r2SCAN predicts that Fe on C's site in V2AlC [P63/mmc] has a local magnetic moment on Fe of 0 μ_B, a relaxation volume of 12.0 Å³ and a shortest Fe-V interatomic distance of 2.05 angstrom. optB86b-vdW on r2SCAN geometries predicts that Feᵢ diffusion in AlTiN₂ [I4₁/amd] (chemically ordered alloy) has a magnetic moment of Fe in the lowest-energy state of 0 μ_B.